* Li2ZnBe3B2O8 (P-4): r2SCAN strain ε of the best symmetry-retaining coincidence lattice with Ge(001) 0.3 %, smallest commensurate supercell area on Ge(001) with at most 2% strain 16 Å², misfit strain for the best simple symmetry-preserving match to Ge(001) 0.3 %, misfit strain for the best simple lattice match to Ge(001) 0.3 %
* ZnBe3O4 (I-42m, No. 121): r2SCAN strain ε of the best symmetry-retaining coincidence lattice with Ge(001) 0.3 %, smallest commensurate supercell area on Ge(001) with at most 2% strain 16 Å², misfit strain for the best simple symmetry-preserving match to Ge(001) 0.3 %, misfit strain for the best simple lattice match to Ge(001) 0.3 %
* ThHf6ZrO16 (P-42m, No. 111): r2SCAN strain ε of the best symmetry-retaining coincidence lattice with Ge(001) 0.7 %, smallest commensurate supercell area on Ge(001) with at most 2% strain 32 Å², misfit strain for the best simple symmetry-preserving match to Ge(001) 0.7 %, misfit strain for the best simple lattice match to Ge(001) 0.7 %
* Ca(BF4)2 (I41/acd): r2SCAN strain ε of the best symmetry-retaining coincidence lattice with Ge(001) 5.2 %, smallest commensurate supercell area on Ge(001) with at most 2% strain 145 Å², misfit strain for the best simple symmetry-preserving match to Ge(001) 5.2 %, misfit strain for the best simple lattice match to Ge(001) 5.2 %